{"formula": "AlN", "case": "complex of H at an interstitial site and Mg incorporated on the Al sublattice", "xc": "r²SCAN", "metastable (0/−) CTL above the VBM [eV]": 4.39, "metastable (−/2−) CTL above the VBM [eV]": 2.39}
{"formula": "monoclinic ZrO2", "sg": "P2_1/c", "case": "complex of F at an interstitial site and Si incorporated on the Zr sublattice", "xc": "HSE06", "remark": "some electrons of Si_Zr–F_i(-3) may be the host's own; Si_Zr–F_i can rearrange into a lower defect", "M_tot (q = -3) [μB]": 0}
{"formula": "orthorhombic TiV2C", "sg": "Cmcm", "case": "(100) slab, terminated by TiV2C over TiV2C", "xc": "r²SCAN", "displacement of surface titanium atoms away from the middle of the slab [Å]": -0.14, "displacement of surface carbon atoms away from the middle of the slab [Å]": -0.15, "displacement of surface vanadium atoms away from the middle of the slab [Å]": 0.02}
{"formula": "monoclinic ordered Hf0.5Zr0.5O2", "sg": "Pc", "case": "complex of Y incorporated on the Hf sublattice and Sc incorporated on the Hf sublattice, modeled as an ordered alloy", "xc": "HSE06", "pairing energy (energy released on pairing) for (Sc_Hf-Y_Hf)^{×} formed from Sc_Hf^{×} + Y_Hf^{×} [eV]": 0.56, "pairing energy (energy released on pairing) for (Sc_Hf-Y_Hf)′′ formed from Sc_Hf′ + Y_Hf′ [eV]": -0.14}
{"formula": "LuAg3Au", "sg": "I4/m", "case": "random mixed crystal", "xc": "r²SCAN", "V/N [Å³/atom]": 18.6}
{"formula": "Si", "case": "complex of a substitutional Se atom and a substitutional Ga atom", "xc": "HSE06", "remark": "at or just beyond a band edge in HSE06", "(0/−) CTL above the VBM [eV]": 1.24, "(0/−) CTL below the CBM [eV]": -0.10}
{"formula": "monoclinic PdGeSeS2", "sg": "C2/m", "case": "N incorporated on the Se sublattice, under the most favorable growth conditions for the defect", "xc": "r2SCAN+rVV10 with HSE06 band edges", "formation energy with the Fermi level at midgap [eV]": 3.25}
{"formula": "rhombohedral SiAsTe3", "sg": "R-3", "case": "(10-14) slab, terminated by Te over AsTe and Si, from the bulk band edges", "xc": "HSE06", "VBM depth below vacuum [eV]": 5.11}